formula; space group; case; functional; remark; result
a-InGaZnO4; -; "O atom (bonded to 1 In, 1 Ga and 2 Zn; 2.78 Å from the defect) at an O vacancy holding one H (charge -1; as H on metal; the missing O was bonded to 2 In and 2 Zn; nearest metals Zn at 1.6 Å, Zn at 2.2 Å, In at 2.3 Å, In at 2.6 Å and Zn at 3.1 Å)"; LAK on r²SCAN geometries; "such values missed their lab check; a learned potential made the glass; it may ionize in a larger cell; metals trap two of the electrons, and in HSE06 such forms are almost never as stable as charge +1; includes a lasting rearrangement of the glass; the sign means little, as η is near 1"; quadrupole coupling C_Q of ¹⁷O -2.63 MHz
alpha-quartz SiO2; P3221; As on Si's site next to a vacancy of O, charge 0, spin 1/2, about C1 symmetry, nucleus: As with 3 O at 1.77 to 1.78 Å, part of the defect, 2.93 Å from the atom with the most spin; HSE06; -; "quadrupole coupling eQVzz/h of ⁷⁵As -172 MHz; field-gradient asymmetry η 0.17; net spin on the atom (in its Voronoi cell) 0.170 electrons; net s spin on the atom (in its PAW sphere) 0.067 electrons; net p spin on the atom (in its PAW sphere) 0.024 electrons; net d spin on the atom (in its PAW sphere) 0.010 electrons"